DFT results

When an added Ge atom in a-Si<sub>2</sub>N<sub>2</sub>O (q = 0, mean over supercells) is calculated with HSE06 on r2SCAN geometries (remark: not checked against measurements; a learned potential made the glass; a lower path may be missing; the guest binds to a flaw of the glass in some cells), the barrier to migrate 10 Å from its lowest site is 3.51 eV.
We ran r2SCAN+rVV10 on the band of the bend of SiH bonded to two Ge and Si (2 modes per cell) at the reacting site after the step Si2H6(g) → Si2H5* + H* (at the two atoms of one dimer (bare Si and bare Si)) on clean Si<sub>0.5</sub>Ge<sub>0.5</sub>(001)-2×1 slab (2.5 nm² per periodic cell) (remark: the product may have lower forms) and found that its harmonic wavenumber (intensity-weighted mean) is 618 cm-1 and its harmonic wavenumber with D in place of H is 463 cm-1.
When a Zn atom (bonded to 3 O; to 4 O without the defect; 1.94 Å from the defect) at an O vacancy with one H 2.0 Å away (charge -1; as H on metal; the missing O was bonded to 1 In and 3 Zn; the metals nearest to the vacant site are In at 1.6 Å, Zn at 1.9 Å, Zn at 2.1 Å, Zn at 2.6 Å and Zn at 3.3 Å) in amorphous In-Zn-O with In:Zn = 1:1 is calculated with DFT-r2SCAN (remark: such values missed their lab check; a learned potential made the glass; it may ionize in a larger cell; metals trap two of the electrons, and in HSE06 such forms are almost never as stable as charge +1), the quadrupole coupling C_Q of ⁶⁷Zn is -30.1 MHz and the field-gradient asymmetry η is 0.83.
When the band of the antisymmetric Si-O stretch of OH bonded to Si (one mode per cell) at the reacting site before the step (O)2Hf(NEtMe)2* + H2O → (O)2Hf(NEtMe)(OH)* + HNEtMe (earlier: Hf(NEtMe)4 binds at O-H and loses NEtMe as HNEtMe, then the grafted group loses NEtMe as HNEtMe to another O-H) on amorphous SiO2 with 4.1 OH per nm² (1.5 nm² cell) is calculated with rev-vdW-DF2 (remark: not checked against measurements; one small patch, and a learned potential made the glass), the infrared intensity (per cell, field normal to the surface) is 5.2 km/mol.
We ran r2SCAN+rVV10 on the reaction Hf(acac)* + F* + Sn(acac)2(g) → Hf(acac)2* + SnF(acac)(g) at a top Hf atom (originally bonded to 6 F) on HfOF<sub>2</sub> (amorphous) (1.39 nm² slab cell) (remark: not checked against measurements; a state may be metastable; one site of one small amorphous model) and found that its reaction energy of the ligand's uptake is -0.57 eV.
When the Cu<sub>i</sub> defect in rhombohedral lanthanum aluminium oxide is calculated with DFT-HSE06, the distance from the Cu atom to its nearest neighbour, O (charge +3) is 1.79 Å, the distance from the Cu atom to its nearest neighbour, O (charge +2) is 1.88 Å, the distance from the Cu atom to its nearest neighbour, O (charge +1) is 1.92 Å and the distance from the Cu atom to its nearest neighbour, O (charge 0) is 2.00 Å.
We ran harmonic transition-state theory on RPBE//rev-vdW-DF2 on Si(CH<sub>3</sub>)<sub>2</sub>(CHCH<sub>2</sub>)* → Si(CH<sub>3</sub>)(CHCH<sub>2</sub>)* + CH<sub>3</sub>* on the Al/Cu-terminated θ-CuAl<sub>2</sub>(101) surface (remark: the surface itself rearranges) and found that its log10 of the backward rate constant in s⁻¹ (300 °C, per site at unit coverages) is 7.3.
When B<sub>Ga</sub>–V<sub>Ga</sub> in wurtzite gallium mononitride [P6<sub>3</sub>mc, #186] (most stable configuration of each charge state) is calculated with DFT-r2SCAN (remark: the spin is unsure; not checked against measurements), the relaxation volume (charge 0) is -10.4 Å³, the slope of the formation energy with tensile biaxial strain in the (001) plane (charge 0) is 170 meV/%, the slope of the formation energy with tensile strain under uniaxial stress along [100] (charge 0, minimum over orientations) is 15 meV/% and the slope of the formation energy with tensile strain under uniaxial stress along [100] (charge 0, maximum over orientations) is 88 meV/%.
We ran LAK on r2SCAN geometries on an O atom (bonded to 3 In and 1 Zn; 3.15 Å from the defect) at an O vacancy holding one H (charge -1; as H on metal; the missing O was bonded to 3 In and 1 Zn; nearest metals In at 2.0 Å, Zn at 2.2 Å, In at 2.3 Å, In at 2.3 Å and Ga at 3.0 Å) in a-InGaZnO (In:Ga:Zn = 3:1:1) (remark: such values missed their lab check; a learned potential made the glass; it may ionize in a larger cell; metals trap two of the electrons, and in HSE06 such forms are almost never as stable as charge +1; includes a lasting rearrangement of the glass) and found that its quadrupole coupling C_Q of ¹⁷O is 2.27 MHz.
When an O atom (bonded to C, and to Hf of the surface) of intact adsorbed HCHO on hydroxylated monoclinic HfO2(-111), with 2.3 terminal OH and 2.3 bridging OH per nm² (coverage 0.76 per nm²) is calculated with r2SCAN+rVV10 (remark: a bond of the surface opens), the bond length O-C is 1.36 Å, the bond length O-Hf (to the surface) is 2.03 Å and the height above the adsorbate-free surface's top heavy atom is 0.2 Å.
We ran DFT-r2SCAN on Ga<sub>2</sub>Se<sub>2</sub>Te monolayer, α-In<sub>2</sub>Se<sub>3</sub> structure, selenium-gallium-tellurium-gallium-selenium from the bottom (in a form with sixfold metals and the middle anion centred (AbCaB), on its own relaxed lattice) (remark: not checked against measurements; rough, as the gap is nearly or fully closed; the gap closes away from the polar form, so it's sensitive to the k-mesh; the polar form is unstable) and found that its energy relative to the polar form is 186.60 meV per 5-atom cell.
We ran HSE06 ΔSCF on r2SCAN geometries on an O atom (of a hydroxyl; neighbours Ga at 2.02 Å (which has 5 O), Ga at 2.15 Å (5 O), In at 2.32 Å (6 O); H at 0.991 Å; 0.99 Å from the defect) at interstitial H (charge +1; as a hydroxyl; nearest metals Ga at 2.5 Å, Ga at 2.6 Å, In at 2.8 Å, Ga at 2.8 Å and Ga at 2.8 Å) in amorphous In-Ga-O with In:Ga = 1:5 (remark: a learned potential made the glass; includes a lasting rearrangement of the glass; without the cell's charged background, about 0.2 eV higher per unit of positive charge) and found that its core-level O 1s binding-energy shift (relative to its element's mean in the defect-free film) is 1.34 eV.